Formula & System & Method & Remark & Spin density integrated over the atom's Voronoi cell [electrons] & s-orbital spin population in the atom's PAW sphere [electrons] & Integrated p spin density inside the atomic PAW sphere [electrons] & d-projected spin magnetization within the atom's PAW sphere [electrons] \\
\hline
3C-carborundum & H at an interstitial site neighboring substitutional B on the C site, 3C polytype, charge +1, spin 1/2, about C2v symmetry, nucleus: Si with 1 H at 1.72 Å, 3 C at 1.84 to 1.89 Å and 1 B at 2.03 Å, 2.03 Å from the atom with the most spin, mean of 2 alike & HSE06 & probably depends on the cell's size & 0.001 & -0.002 & -0.003 & 0.004 \\